DFT results

## monoclinic HfO2 [#14], complex formed by substitutional lanthanum on the hafnium site and substitutional fluorine on the oxygen site, charge -1, spin 1/2, on the O site with 3 Hf at a mean 2.08 Å, about C1 symmetry, nucleus: Hf with 7 O at 2.04 to 2.25 Å, 5.62 Å from the atom with the most spin
DD-PBE0 on HSE06 geometries results
remark: this charge is never the stable one
Voronoi atomic spin population ρ: 0.010 electrons

## 4H-CSi [#186], complex formed by substitutional sulfur on the carbon site and substitutional gallium on the silicon site, 4H polytype, charge 0, spin 1/2, on the hexagonal site of C and the hexagonal site of Si, about C1 symmetry, nucleus: C with 4 Si at 1.87 to 1.90 Å, 4.52 Å from the atom with the most spin
DD-PBE0 on HSE06 geometries results
remark: may not be the lowest state of this charge; the cell is far too small for this state; sensitive to the k-mesh
Voronoi atomic spin population ρ: 0.010 electrons